DFT results

At the optPBE-vdW level, TiAl5TaMn2 intermetallic (#8) (remark: doubtful: it includes the strain energy of another functional's geometry) shows a formation energy of -0.20 eV per atom.

At the r²SCAN level, Ti8Cr intermetallic (#139) shows a formation energy of 0.14 eV per atom.

According to HSE, Y2CrAlO6 (yttrium chromium aluminum oxide) (#123) (remark: not the ground state) has a formation energy of -3.08 eV per atom.

According to GGA-PBEsol, LaMnAl intermetallic (#74) has a formation energy of -0.11 eV per atom.

At the r²SCAN level, V2W7 intermetallic (#164) shows a formation energy of -0.09 eV per atom.

According to DFT-LDA, rhombohedral B13N2 (remark: doubtful: it includes the strain energy of another functional's geometry) has a formation energy of -0.29 eV per atom.

At the MACE-MPA-0 (machine-learned potential) level, TiFe2Cd intermetallic (#123) shows a formation energy of 0.14 eV per atom.

According to GGA-PBEsol, BaCoO2 (barium cobalt oxide) (#67) has a formation energy of -1.70 eV per atom.

At the vdW-DF level, Zn8Si (zinc silicide) (#139) (remark: doubtful: it includes the strain energy of another functional's geometry) shows a formation energy of 0.12 eV per atom.

According to HSE, LaCrRh6 intermetallic (#123) has a formation energy of -0.11 eV per atom.

At the GGA-PBEsol level, Zr2V2C3 (R3m) shows a formation energy of -0.55 eV per atom.

At the r²SCAN level, YFeC2 (yttrium iron carbide) (#9) shows a formation energy of -0.29 eV per atom.

At the rev-vdW-DF2 level, HfBr2I2 (Cmmm) shows a formation energy of -1.42 eV per atom.

According to r²SCAN, SrCaCo4N4 (I422) has a formation energy of -0.33 eV per atom.

According to mBEEF, MoReS4 (P-6m2) (remark: doubtful: it includes the strain energy of another functional's geometry) has a formation energy of -0.46 eV per atom.

According to GGA-PBEsol, U2Ir2In intermetallic (#127) has a formation energy of -0.34 eV per atom.

At the GGA-PBEsol level, Mg3ZnGe2Si2O12 (#1) shows a formation energy of -2.42 eV per atom.

At the HSE level, NaLuTe2 (sodium lutetium telluride) (#166) shows a formation energy of -1.48 eV per atom.

According to GGA-PBEsol, La2Cu2O5 (lanthanum copper oxide) (#84) has a formation energy of -2.19 eV per atom.

According to PET-OMat-S (machine-learned potential), ScIrCoSi (F-43m) has a formation energy of -0.68 eV per atom.

According to SevenNet-l3i5 (machine-learned potential), PtPd3Ge4 (platinum palladium germanide) (#6) has a formation energy of -0.47 eV per atom.

According to MACE-MPA-0 (machine-learned potential), Nb6C (niobium carbide) (#162) has a formation energy of -0.01 eV per atom.

At the r2SCAN+D3(BJ) level, SnPt2O6 (tin platinum oxide) (#12) shows a formation energy of -0.97 eV per atom.

According to GGA-PBEsol, SrAuAl2Ge (strontium gold aluminum germanide) (#107) has a formation energy of -0.61 eV per atom.

At the GGA-PBEsol level, Ta2RuPt intermetallic (#65) shows a formation energy of -0.48 eV per atom.

According to PET-OMat-S (machine-learned potential), Co6Al2BC (#166) has a formation energy of -0.27 eV per atom.

According to BEEF-vdW, Fe9Ge (C2/m) (spins ferromagnetic) (remark: doubtful: it includes the strain energy of another functional's geometry) has a formation energy of -0.04 eV per atom.

According to MS-B86bl, ZnFe2O4 (I41/amd) (remark: doubtful: it includes the strain energy of another functional's geometry) has a formation energy of -1.21 eV per atom. In the lab, ZnFe2O4 (Fd-3m) shows a formation enthalpy of -1171.6 kJ/mol (298 K).

According to r²SCAN, Au5Ge (gold germanide) (#12) (remark: doubtful: it includes the strain energy of another functional's geometry) has a formation energy of 0.09 eV per atom.

At the r²SCAN level, SrAuSi2 (strontium gold silicide) (#63) shows a formation energy of -0.48 eV per atom.

At the r²SCAN level, BaSrRhSi (barium strontium rhodium silicide) (#160) shows a formation energy of -0.57 eV per atom.

At the SOGGA level, Zr2Ti2Zn intermetallic (#65) shows a formation energy of -0.05 eV per atom.